Simulation summary

Compound; Functional; Remark; Result
Mo/W(2 ML)/Ru(0001) (single adatom, pseudomorphic film); r²SCAN+rVV10; "probably depends on the cell's size; the added element's arrangement is assumed"; "shortest distance to an W atom at the most stable adsorption site 2.42 Å; zad − z_top(clean) at the lowest-energy site 1.85 Å; net Bader charge at the lowest-energy adsorption site 0.01 e; magnitude of the adatom's Hirshfeld magnetic moment (spin only) at the lowest-energy site 0.00 μB"
single Cu adatom on Al(111) with W in a quarter of its top layer; r²SCAN+rVV10; "the adatom is metastable, as it's lower once it enters or rearranges the surface; the added element's arrangement is assumed"; "shortest distance to an W atom at the most stable adsorption site 2.44 Å; zad − z_top(clean) at the lowest-energy site 1.65 Å; magnitude of the adatom's Hirshfeld magnetic moment (spin only) at the lowest-energy site 0.00 μB"
individual Sn atom on the (110) surface of W; r²SCAN+rVV10; -; "shortest distance to an W atom at the transition state of the lowest-barrier hop 2.75 Å; elevation above the unadsorbed surface's outermost atom at the activated state of the easiest hop 2.35 Å; q_Bader at the saddle point of the easiest hop 0.06 e; adatom spin moment magnitude (Hirshfeld) at the lowest-barrier hopping saddle point 0.00 μB"
single N adatom on a WS2 monolayer; r²SCAN+rVV10; the adatom is metastable, as it's lower once it enters or rearranges the surface; "shortest distance to an W atom at the most stable adsorption site 1.96 Å; zad − z_top(clean) at the lowest-energy site -1.57 Å; net Bader charge at the lowest-energy adsorption site -1.09 e; magnitude of the adatom's Hirshfeld magnetic moment (spin only) at the lowest-energy site 0.51 μB"